Calculated properties

a mean-field microkinetic model on r2SCAN+rVV10//rev-vdW-DF2 (worse than guessing on published processes) predicts that thermal ALD of Cu on the (111) face of Cu from [Cu(iPr-amd)]2 (first half-cycle) and Al(CH3)3 (second half-cycle) (doses: 10 Pa for 2 s then 100 Pa for 10 s, with 5 s purges, iPr-amd: N,N'-diisopropylacetamidinate) (remark: this model missed its lab check; the precursor already loosens a ligand as it lands; the model has no sink for the precursor's carbon, so any that stays limits growth; unlimited, CVD-like growth from an endless supply of gas, with solid C favoured) has a net Cu gain per ALD cycle at a substrate temperature of 300 °C of 110000 atoms/nm² and a net Cu gain per ALD cycle at a substrate temperature of 400 °C of 200000 atoms/nm².